Simulation summary

r²SCAN+rVV10 run on (101)-oriented alpha-cristobalite SiO2 with 4.9 Q3 Si-OH surface sites per nm², band of the O-C stretch of CH2 bonded to C and O (the highest in wavenumber of 3 such; one mode per cell) at the reacting site after the step O-H* + Hf(OEt)4 → O-Hf(OEt)3* + EtOH, supercell cross-section 1.6 nm² (remark: such values missed their lab check in r2SCAN+rVV10; the product may have lower forms) finished: wave number (harmonic) = 1185 1/cm